Calculated properties

Task: estimate the r²SCAN+rVV10 result for the reaction Hf-O + H2 → Hf-H + H-O of one molecule with one Hf-O bond in amorphous HfAl2O5 (at one 2.11 Å bond picked as typical, with the attacked Hf bonded to 8 O, and the leaving O to 2 Al and 1 Hf at angles of 106° and 113° to the bond, at the transition state) (remark: a learned potential made the glass; other bonds change too; the attacked bond doesn't fully break).
Answer: Bader effective charge of the Hf being attacked 2.59 e, Bader charge on the leaving O atom -1.48 e, AIM charge on the attacking hydrogen atom from the reactant molecule -0.47 e and net Bader charge on the transferring H 0.49 e